Formula	Space group	Functional	net magnetic moment μ [μB per atom]
ScMn₂Al₅	#139	r2SCAN	0.00
KCuCl₂F	#140	r2SCAN	0.00
TiTa2Cr	P4/mmm	r2SCAN	0.00
Sc₃Co₂Al	#123	r2SCAN	0.00
EuAuCd	#62	r2SCAN	0.00
Fe₂CoAl	#71	r2SCAN	1.61
RbYbS₂	#166	r2SCAN+rVV10	0.00
MgFeF4	Cmmm	r2SCAN+U	0.00
Cu3GeO4	I-42m	r2SCAN+U	0.12
Ra₂CuO₃	#71	r2SCAN	0.00
CuFeCr₂O₇	#1	r2SCAN+U	0.27
Sr₁₁In₇	#225	r2SCAN	0.00
NaIn₂NpBr₆	#146	r2SCAN+U	0.40
Cr₅NiRh₆	#71	r2SCAN	0.00
C₃H₉F₆N₃O₂V₂	#17	r2SCAN+U+rVV10	0.00
Ti₂Co₅GaB₂	#127	r2SCAN	0.15